DFT results

* cubic diamond (C), nearest-neighbor Be<sub>C</sub>–Be<sub>C</sub> pair, charge 0, spin 1, about C3v symmetry, nucleus: C with 4 C at 1.51 to 1.55 Å, 1.51 Å from the atom with the most spin, mean of 3 alike: PBEsol on HSE06 geometries isotropic ¹³C hyperfine coupling a -3.64 MHz, axial ¹³C hyperfine coupling b (A∥ = a + 2b) 0.70 MHz, net spin on the atom (in its Voronoi cell) 0.005 electrons
* 4H-SiC (P63mc), Sc on Si's site next to Ti on Si's site, 4H polytype, charge 0, spin 1/2, on the quasi-cubic site of Si and the quasi-cubic site of Si, about C1 symmetry, nucleus: C with 4 Si at 1.87 to 1.90 Å, 2.8 Å from the atom with the most spin, the higher in isotropic coupling's size of 2 such: PBEsol on HSE06 geometries isotropic ¹³C hyperfine coupling a 8.68 MHz, axial ¹³C hyperfine coupling b (A∥ = a + 2b) 7.28 MHz, net spin on the atom (in its Voronoi cell) 0.067 electrons